| compound | case | method | remark | result |
|---|---|---|---|---|
| copper (111) on top of yttrium oxyfluoride (0001) | - | r²SCAN+rVV10 | this method failed a lab check: a work of adhesion's change between two substrates | work of separation 0.48 J/m²; work of adhesion (at most twice the metal's surface energy) 0.48 J/m²; contact angle 138 degrees |
| ScIr/6H-SiC (0001) | - | r²SCAN | - | interface energy 1.82 J/m² |
| tungsten diselenide/zirconium nitride iodide bilayer | - | r²SCAN+rVV10 | - | binding energy 16.10 meV/Å²; spacing 3.701 Å; interface dipole 0.055 eV |
| R-3m Sb(0001) on I-42m Cu2CdGeTe4(110) | - | r²SCAN+rVV10 | this method failed a lab check: work of separation | work of separation 0.37 J/m² |
| amorphous SiO₂/largely crystalline HfO₂ with a mixed oxide layer of 75% Li and 25% Ga | - | r²SCAN with HSE06's opening | a learned potential made the glass | calculated slab gap 4.951 eV |
| indium monotelluride (111)/magnesium tetraboride (100) interface | - | r²SCAN+rVV10 | - | shortest distance across 2.33 Å; interface dipole 0.19 eV |
| Ta₂Te₃ (201̄)/lead telluride (100) interface | - | r²SCAN+rVV10 | - | shortest distance across 3.56 Å; interface dipole 0.23 eV |
| lanthanum oxybromide (001)/molybdenum diselenide monolayer interface | - | r²SCAN+rVV10 | this method missed its lab check | electronic permittivity of the film along the normal 4.27 |
| P_Si at the IrSi(001)/Si(111) interface | areal density 1.3 × 10¹⁴ cm⁻² | r²SCAN | the contact is strongly strained; an idealized interface; this method failed its lab check | energy relative to the main interface site (in place of Si, in the interior of Si) 0.66 eV; energy relative to the main interface site (in place of Si, in the sixth atomic layer of Si) 0.55 eV; energy relative to the main interface site (in place of Si, in the third atomic layer of Si) 0.32 eV; energy relative to the main interface site (in place of Si, in the second atomic layer of Si) 0.11 eV; energy relative to the main interface site (in place of Si, in the first atomic layer of Si) 0.00 eV; energy relative to the main interface site (in place of Si, in the first atomic layer of IrSi) 0.12 eV |
| amorphous Mg1O0.86N0.1 on SiGe | - | r²SCAN with hybrid band edges | a learned potential made the glass; this method failed its lab check | electron barrier 1.463 eV; hole barrier 1.841 eV |
| VZn₃/SiGe (001) | - | r²SCAN with HSE06 band edges | this method failed its lab check | electron barrier 0.68 eV; hole barrier 0.35 eV |
| aluminum (001) on top of aluminum fluoride (011̄2) | - | r²SCAN+rVV10 | - | spacing 1.77 Å |